First-principles data

r2SCAN+rVV10 gives Zr4Pt7Zn5 [No. 215] a mean atomic volume of 16.4 Å³ per atom.